According to strained cells' stresses (r2SCAN+rVV10), zinc-blende cadmium selenide [F-43m] has a longitudinal modulus M passed to AMSET of 73 GPa.

According to strained cells' stresses (r2SCAN+rVV10), tetragonal potassium mercury tin selenide K2HgSnSe4 [I-42m] has a longitudinal modulus M passed to AMSET of 46 GPa.

At the strained cells' stresses (r2SCAN) level, monoclinic strontium gallium arsenide SrGa2As2 [P2/m] shows a longitudinal modulus M passed to AMSET of 111 GPa.

At the strained cells' stresses (r2SCAN+rVV10) level, tetragonal AgCuMgSiTe4 [I-4] shows a longitudinal modulus M passed to AMSET of 74 GPa.

According to strained cells' stresses (r2SCAN+rVV10), trigonal N2STh2 [P-3m1] has a longitudinal modulus M passed to AMSET of 223 GPa.

According to strained cells' stresses (r2SCAN+rVV10), tetragonal ordered CdSe0.2S0.8 [I-4] (temperature: 600, bands: hse06, carriers: holes, doping: 19) has a longitudinal modulus M passed to AMSET of 82 GPa.

According to strained cells' stresses (r2SCAN+rVV10), chalcopyrite copper gallium telluride has a longitudinal modulus M passed to AMSET of 96 GPa.

According to strained cells' stresses (r2SCAN), monoclinic Cu2In2S3Te [C2] has a longitudinal modulus M passed to AMSET of 100 GPa.

At the strained cells' stresses (r2SCAN+rVV10) level, LiBC [P63/mmc] shows a longitudinal modulus M passed to AMSET of 349 GPa.

At the strained cells' stresses (r2SCAN) level, orthorhombic N3PZn2 [Cmc21] shows a longitudinal modulus M passed to AMSET of 335 GPa.

According to strained cells' stresses (r2SCAN), tetragonal As4BeGe2Mg [I-4] has a longitudinal modulus M passed to AMSET of 120 GPa.

At the strained cells' stresses (r2SCAN+rVV10) level, triclinic cesium tin selenide CsSnSe3 [P-1] shows a longitudinal modulus M passed to AMSET of 28 GPa.

According to strained cells' stresses (r2SCAN), tetragonal cadmium beryllium selenide Cd4BeSe5 [I-4] has a longitudinal modulus M passed to AMSET of 83 GPa.

At the strained cells' stresses (r2SCAN) level, orthorhombic lutetium uranium oxide Lu2UO6 [Immm] shows a longitudinal modulus M passed to AMSET of 313 GPa.

At the strained cells' stresses (r2SCAN) level, tetragonal Cu2HgS4Si [I-42m] (temperature: 600, bands: hse06, carriers: holes, doping: 19) shows a longitudinal modulus M passed to AMSET of 121 GPa.

At the strained cells' stresses (r2SCAN) level, rhombohedral lithium scandium sulfide LiScS2 [R-3m] shows a longitudinal modulus M passed to AMSET of 111 GPa.

According to DFT-r2SCAN, tetragonal AgCdCuSiTe4 [I-4] (temperature: 600, carriers: electrons, doping: 19) has a longitudinal modulus M passed to AMSET of 74 GPa.

At the strained cells' stresses (r2SCAN) level, orthorhombic strontium lanthanum oxide Sr2La2O5 [Cmce] shows a longitudinal modulus M passed to AMSET of 172 GPa.

According to strained cells' stresses (r2SCAN), Cu2MgSiSe2S2 [Pmn21] (temperature: 600, bands: hse06, carriers: holes, doping: 19) has a longitudinal modulus M passed to AMSET of 110 GPa.

At the strained cells' stresses (r2SCAN) level, rhombohedral scandium niobium nickel germanide ScNbNi2Ge2 [R3m] shows a longitudinal modulus M passed to AMSET of 265 GPa.

At the strained cells' stresses (r2SCAN) level, hexagonal AsP2Sr3 [P-62m] shows a longitudinal modulus M passed to AMSET of 82 GPa.

At the strained cells' stresses (r2SCAN) level, LiAgGa2S4 [I-4] shows a longitudinal modulus M passed to AMSET of 88 GPa.

At the strained cells' stresses (r2SCAN) level, monoclinic sodium indium oxide Na3InO3 [P21/c] (temperature: 900, bands: hse06, carriers: electrons, doping: 19) shows a longitudinal modulus M passed to AMSET of 84 GPa.

According to strained cells' stresses (r2SCAN), hexagonal lutetium zinc nitride LuZn3N3 [P63/mmc] has a longitudinal modulus M passed to AMSET of 256 GPa.

According to strained cells' stresses (r2SCAN+rVV10), orthorhombic Lu2SSe2 [Immm] has a longitudinal modulus M passed to AMSET of 101 GPa.

According to strained cells' stresses (r2SCAN+rVV10), orthorhombic S2Sc2Te [Immm] has a longitudinal modulus M passed to AMSET of 102 GPa.

According to strained cells' stresses (r2SCAN+rVV10), BiSb3Te6 [R3m] has a longitudinal modulus M passed to AMSET of 57 GPa.

At the strained cells' stresses (r2SCAN) level, uklonskovite (NaMg(SO4)F·2H2O) shows a longitudinal modulus M passed to AMSET of 81 GPa.

At the strained cells' stresses (r2SCAN) level, Ga2AlN3 [Cmc21] (temperature: 600, bands: hse06, carriers: holes, doping: 19) shows a longitudinal modulus M passed to AMSET of 362 GPa.

At the strained cells' stresses (r2SCAN) level, tetragonal BeP4Si2Zn [I-42m] (temperature: 600, bands: hse06, carriers: electrons, doping: 19) shows a longitudinal modulus M passed to AMSET of 189 GPa.

At the strained cells' stresses (r2SCAN+rVV10) level, orthorhombic strontium gallium selenide SrGa4Se7 [Pmn21] shows a longitudinal modulus M passed to AMSET of 40 GPa.

At the strained cells' stresses (r2SCAN) level, wurtz-stannite AgCd2GaS4 shows a longitudinal modulus M passed to AMSET of 88 GPa.